Simulation summary

- rhombohedral ordered NaBr0.5I0.5 (R-3m), P2/m configuration, 50% heteroatomic pairs: LDA (remark: doubtful: it includes the strain energy of another functional's geometry) energy relative to the R-3m order 0.012 meV/atom
- cubic ordered Sn0.5Ge0.5Se (Fd-3m): optB88-vdW (remark: doubtful: it includes the strain energy of another functional's geometry) energy relative to the R-3m order 0.044 meV/atom